DFT results

With SCAN, we obtain for ZnPbSTe (P4/mmm, No. 123) (at 1.5 GPa) a density of states within about 0.2 eV of the Fermi level of 0.302 states/eV per atom and a mean Fermi velocity of 5.915 10⁵ m/s.